Simulation summary

Task: estimate the rev-vdW-DF2 result for BaSn2As2 (R-3m).
Answer: density ρ 5.85 g/cm^3 and DOS(E_F) 0.017 per eV per atom

Q: What does r²SCAN+D4 give for GeO(SO4) (C2/c)?
A: The density ρ is 3.99 g/cm^3.

Task: estimate the r²SCAN+rVV10 result for Tl₂Ag₂ThTe₄ (C2/m, monoclinic).
Answer: density ρ 8.01 g/cm^3, decomposition energy ΔE_d (compound minus competing phases) 13 meV/atom and cohesive energy E_c 3.72 eV/atom

In experiments on SiC (P63mc), the density is 3.2 g/cm³ (α (6H)) and the cohesive energy is 6.34 eV per atom (6H).
Q: What does r²SCAN+rVV10 give for 6H-SiC (P63mc)?
A: The density ρ is 3.23 g/cm^3, the decomposition energy ΔE_d (compound minus competing phases) is -324 meV/atom and the cohesive energy E_c is 6.59 eV/atom.